DFT results

Ge(100)-2×1 with the dangling bond of every dimer atom saturated by one H, etch step F2(g) → F (on a further Ge) + F (on the site's own Ge), with none of the surface's bonds parted, though Ge-Ge is stretched to 3.0 Å (the first reaction of F2 near the Ge-Ge back bond of (*Ge)2GeF2; once the site has reacted with 1 HF), 1.28 nm² surface cell by r²SCAN+rVV10 → change in the cell's outward dipole (with the products adsorbed, from the surface before the step) -0.40 e Å
bixbyite La2O3, N at an interstitial site by r2SCAN meta-GGA → Bader charge of the N atom (defect charge +3) 0.43 e, Bader charge of the N atom (defect charge +2) 0.08 e, Bader charge of the N atom (defect charge 0) -0.64 e, Bader charge of the N atom (defect charge -1) -1.04 e, Bader charge of the N atom (defect charge -3) -1.66 e
4-layer GaS with stacking sequence AbbA-BccB-CbbC-AccA, stacking notation starts at the bottom, capitals mark anions by optB86b-vdW (remark: not checked against measurements; this method probably binds layers somewhat too strongly) → interlayer binding energy (per interface) 19.22 meV/Å²
the reaction Cu(hfac)(cod)* + O* → Cu(hfac)* + cyclo[CH(O)CH2CH2CHCHCH2CH2CH]* on Cu(111), cod: 1,5-cyclooctadiene, hfac: hexafluoroacetylacetonate by rev-vdW-DF2 (remark: the saddle is only one stage's, and another may be higher; the barrier may be far too high, as the path may not begin at the reactant's lowest pose; DFT didn't follow the whole path) → Cu-C distance in the transition state (breaking bond) 2.10 Å, C-O distance in the transition state (forming bond) 1.96 Å, magnitude of the transition state's imaginary frequency (rigid slab) 396 cm-1, net Bader charge on the adsorbate in the transition state -1.64 e, zero-point correction to the forward barrier -0.13 eV
germanium dangling bond back-bonded to three germanium atoms near the interface of Al2O3 with Ge(001), 0.6 Å into the Ge from interface 2, the lower (001) face of Ge against Al2O3, total charge +1, reaction: Ge-H → bare Ge + H in a nearby bond by HISS + transition-state theory with a kT/h prefactor (remark: one path at one site in one model; a carrier stays in the bands, so the reacting atoms have another charge; not checked against measurements) → log10 of the zero-point-corrected forward rate per second (at 125 °C) -16.0, log10 of the zero-point-corrected forward rate per second (at 400 °C) -4.0, log10 of the zero-point-corrected reverse rate per second (at 125 °C) 2.7, log10 of the zero-point-corrected reverse rate per second (at 400 °C) 7.1
reaction Sc(cyclo[C(CH2)CHCHCHCH])(MeCp)2* → Sc(MeCp)2* + cyclo[C(CH2)CHCHCHCH]* on Sc/Si-terminated ScSi(010) (axes c < a < b) by rev-vdW-DF2 (remark: this method puts whole depositions too far uphill; an adsorbate's ring lies on the surface, and has nearly left its metal) → reaction energy (each species adsorbed separately) -0.33 eV
OH-terminated m-HfO2(-111) (terminal OH: 2.3 nm⁻², bridging OH: 2.3 nm⁻²), O atom (bonded to C, and to Hf of the surface; one of 3 alike) of intact adsorbed dicobalt hexacarbonyl tert-butylacetylene, at a coverage of 0.76/nm² by r²SCAN+rVV10 → bond length O-C 1.15 Å, bond length O-Hf (to the surface) 2.62 Å, height above the adsorbate-free surface's top heavy atom 0.9 Å
antimony replacing a dangling-bond carbon atom back-bonded to three silicon atoms close to the interface of SiO2 with the polar surfaces of 4H-SiC, 1.0 Å deep in 4H-SiC, interface 2, C-face (000-1) 4H-SiC/SiO2 by HISS (remark: one site in one model; one charge is only metastable; its depth differs with its charge; the same calculation in HSE06 missed its lab check) → transition level above valence band of 4H-SiC (+2/+1) -0.07 eV
CuAu-I ordered In0.5Ga0.5As, C–C defect pair (C(As)–C(As)), ordered alloy, lowest-energy configuration for each charge state by r2SCAN meta-GGA (remark: the pair may not be bound; not checked against measurements) → transition level above valence band (+2/-2) 0.23 eV, pressure coefficient of the transition level's height above the valence band (+2/-2) -80 meV/GPa, pressure coefficient of the transition level's depth below the conduction band (+2/-2) 176 meV/GPa
amorphous In-Ga-Zn-O (In:Ga:Zn = 2:1:3), O atom (bonded to 2 In and 2 Zn at 2.00 to 2.14 Å), pristine structure from quench run 7 by HSE06 on r²SCAN geometries (remark: such values missed their lab check; a learned potential made the glass; the sign means little, as η is near 1) → quadrupole coupling C_Q of ¹⁷O 3.08 MHz
amorphous Ga-Zn mixed oxide with a molar Ga-to-Zn ratio of 1:2, O atom (bonded to 2 Ga and 1 Zn; to 2 Ga and 2 Zn without the defect; 3.00 Å from the defect) at interstitial H (charge -1; as H on metal; nearest metals Zn at 1.6 Å, Zn at 2.0 Å, Zn at 2.4 Å, Ga at 2.5 Å and Ga at 2.9 Å) by HSE06 on r²SCAN geometries (remark: such values missed their lab check; a learned potential made the glass; usually not the lowest form at this charge; includes a lasting rearrangement of the glass) → quadrupole coupling C_Q of ¹⁷O 5.20 MHz
RuO4 adsorbed on GaN(0001) with NH2 on 3/4 of the top Ga atoms and NH3 on the remaining 1/4, intact molecule, surface coverage 0.95 nm^-2 by r²SCAN+rVV10 (remark: the gap nearly closes, so it's sensitive to the cell and method; the slab has an unscreened polarization field) → net Bader charge on the adsorbate -0.12 e, vacuum level shift on adsorption 0.36 eV